Formula	System	Method	Result
gas-phase reaction BiH2(hmds) → BiH + SiMe3(NHSiMe3)	hmds: bis(trimethylsilyl)amido	PBE0-D3(BJ)	magnitude of the transition state's imaginary frequency 1419 cm-1; Bi-H distance in the transition state (breaking bond) 1.853 Å; Bi-N distance in the transition state (breaking bond) 2.350 Å; N-H distance in the transition state (forming bond) 1.542 Å
gas-phase reaction CH3C(CH2)OH → CH3CCH + H2O	-	PBE0-D3(BJ)	magnitude of the transition state's imaginary frequency 1343 cm-1; C-H distance in the transition state (breaking bond) 1.554 Å; C-O distance in the transition state (breaking bond) 1.703 Å; O-H distance in the transition state (forming bond) 1.122 Å